Simulation summary

Task: estimate the GW (G₀W₀@r2SCAN) result for monoclinic strontium copper hafnium sulfide (Sr2Cu2HfS5) in C2/m, No. 12.
Answer: calculated least direct gap 1.56 eV, calculated band gap with spin-orbit coupling 1.32 eV and calculated least direct gap with spin-orbit coupling 1.54 eV

Task: estimate the r2SCAN+rVV10 result for tetragonal Cl2Cs3F5Hg2 in I4/mmm, No. 139.
Answer: field gradient Vzz (Hg) -14.0 ×10²¹ V/m², field gradient's asymmetry (Hg) 0.00, quadrupole coupling size (Hg) 131 MHz and highest NQR line (Hg) 65.7 MHz

Task: estimate the r2SCAN+rVV10 shifted to the HSE06 gap result for orthorhombic Cl2IZr in Cmcm, No. 63.
Answer: refractive index at long wavelengths 3.17 and refractive index at 589 nm 1.48

Q: What does r2SCAN with HSE06 band edges give for Mn on Cd's site in Cd3O2S in Cc (site 4a at 0.06 0.23 0.51, in the growth that favours it most)?
A: The formation energy with Fermi level in mid gap is 0.03 eV.

Q: What does r2SCAN with spin–orbit coupling give for conduction electrons in kermesite (OS2Sb2)?
A: The Seebeck coefficient at 300 K (doping 1e+21 per cm³) is -15 μV/K.

Q: What does r2SCAN+U give for La3Ni2O6 in I4/mmm?
A: The energy above hull is 91 meV/atom and the density is 6.76 g/cm³.

Task: estimate the DFT-r2SCAN result for Rh6Sn5B2 in P-62m.
Answer: lowest plasmon 16.99 eV and width of hyperbolic range 0.00 eV

Task: estimate the r2SCAN with spin–orbit coupling result for MnNiZn2 in I4/mmm.
Answer: magnetic anisotropy constant 0.28 MJ/m³, magnetic anisotropy energy 0.089 meV per magnetic atom, magnetic anisotropy field 0.77 T, magnetic hardness parameter 0.65 and bound on the energy product 164 kJ/m³

Q: What does r2SCAN+rVV10 shifted to the HSE06 gap give for triclinic C14H14CdCl2N2O in P-1, No. 2?
A: The calculated onset above band gap is 0.14 eV.

Task: estimate the r2SCAN+U result for orthorhombic erbium vanadium oxide (ErVO3) in Pnma, No. 62 (remark: 4f levels left out).
Answer: net moment without 4f moments 2 μB per formula unit

Q: What does DFT-r2SCAN give for SrAu4Ge2 in C2/m?
A: The field gradient Vzz (Au) is -22.1 ×10²¹ V/m² and the field gradient's asymmetry (Au) is 0.20.

Q: What does r2SCAN with spin–orbit coupling give for MnCuAu2 in Pmmn?
A: The orbital moments (spins along b, Mn) is -0.009 μB and the orbital moments (spins along c, Mn) is 0.003 μB.

Task: estimate the r2SCAN+rVV10 result for orthorhombic gold antimonide (AuSb) in Cmcm, No. 63.
Answer: daylight through a 10 nm film 22 %

Q: What does HSE06 with spin–orbit coupling give for hole carriers in monoclinic calcium indium fluoride (CaInF5) in C2/c, No. 15?
A: The highest power factor over relaxation time (300 K) is 16 ×10¹⁰ W/(m K² s), the highest power factor over relaxation time (600 K) is 19 ×10¹⁰ W/(m K² s) and the highest power factor over relaxation time (900 K) is 19 ×10¹⁰ W/(m K² s).

Q: What does r2SCAN with spin–orbit coupling give for orthorhombic Ca-Co-Ni compound Ca2CoNi2 in Immm, No. 71?
A: The magnetic anisotropy constant is 0.020 MJ/m³ and the magnetic anisotropy energy is 0.012 meV per magnetic atom.

Task: estimate the DFT-r2SCAN result for NbN on a ZnO (0001) substrate.
Answer: interface energy -1.47 J/m²

Task: estimate the DD-RSH-CAM result for a germanium-site vacancy (V_Ge) in trigonal AlGeP in P3m1, No. 156 (crystallographic site 1c: x/a = 2/3, y/b = 1/3, z/c = 0.65) (remark: further charges may be stable).
Answer: transition level above valence band (0/-1) 0.85 eV, transition level below conduction band (0/-1) 0.47 eV, transition level above valence band (-1/-2) 1.31 eV and transition level below conduction band (-1/-2) 0.01 eV

Q: What does DFT-r2SCAN give for the 189Os Mössbauer spectrum of double perovskite O6OsSr2Y?
A: The quadrupole coupling (Os) is 0.81 mm/s, the field gradient Vzz (Os) is 1.13 ×10²¹ V/m² and the field gradient's asymmetry (Os) is 0.82.

Task: estimate the DFT-r2SCAN result for tetragonal Fe-Ni-Al compound FeNiAl2 in P4/mmm, No. 123.
Answer: Curie Weiss temperature 916 K

Task: estimate the DFT-r2SCAN result for Co3Ru in P-6m2 (remark: without LO-TO splitting).
Answer: top optical phonon 252 cm⁻¹

Task: estimate the r2SCAN+rVV10 shifted to the HSE06 gap result for C12H11Br2NO2 in P-1.
Answer: Abbe number 7.4

Q: What does DFT-r2SCAN give for orthorhombic calcium platinum zinc germanide (CaPtZn2Ge) in Imm2, No. 44?
A: The field gradient's asymmetry (Ge) is 0.42.

Q: What does r2SCAN+rVV10 give for P-62m Pd2Si(10-10) on F-43m AlAs(110) (remark: this method failed a lab check: work of separation)?
A: The work of separation is 1.57 J/m².

Q: What does r2SCAN+rVV10 give for rhombohedral AgS3SeSn2 in R-3m, No. 166?
A: The elastic constant (C33) is 32.0 GPa.

Task: estimate the r2SCAN+rVV10 result for hexagonal calcium platinum antimonide (Ca6PtSb2) in P-62m, No. 189.
Answer: bulk modulus 44 GPa

Task: estimate the r2SCAN+rVV10 with HSE06 band edges result for SnO2 (101) (P42/mnm) on a ZnAs (001) (Pbca) substrate.
Answer: valence offset (film less substrate) -2.69 eV and conduction offset (film less substrate) -0.75 eV

Task: estimate the r2SCAN+rVV10 result for orthorhombic Sr-La-Pt compound SrLaPt in Pmmn, No. 59.
Answer: highest NQR line (La) 3.59 MHz, field gradient Vzz (Pt) 11.2 ×10²¹ V/m² and field gradient's asymmetry (Pt) 0.69

Task: estimate the DFT-r2SCAN result for trigonal yttrium platinum chromium oxide (YPtCrO6) in P-31c, No. 163.
Answer: spin wave stiffness 627 meV Å² and exchange stiffness 2.3 pJ/m

Q: What does r2SCAN with HSE06 band edges give for a substitutional aluminum impurity at the tin site (Al_Sn) in tetragonal barium tin oxide (Ba3Sn2O7) in I4/mmm, No. 139 (under the most favorable growth conditions for the defect) (remark: further charges may be stable)?
A: The formation energy with Fermi level at valence band top (charge 0) is 1.80 eV.

Task: estimate the r2SCAN+rVV10 result for monolayer GeS on AuAl2(111) (remark: the sheet didn't stay whole).
Answer: change of vacuum level on adding the sheet -0.060 eV

Task: estimate the r2SCAN with spin–orbit coupling result for monoclinic Gd2O7Si2 in C2/m, No. 12.
Answer: orbital moments (spins along [−0.09 0 1], Gd) 0.016 μB and orbital moments (spins along b, Gd) 0.015 μB

Task: estimate the r2SCAN+rVV10 result for triclinic lanthanum iridium bromide (La6IrBr10) in P-1, No. 2.
Answer: hole mass (at 10° from c) 1.1 m_e, hole mass (at 14° from a) 2.4 m_e and hole mass (at 16° from the normal to the ac plane) 5.1 m_e